Calculated properties

When NiV2S6 in C2/m is calculated with r2SCAN+rVV10, the elastic stiffness constant C46 is -3.4 GPa.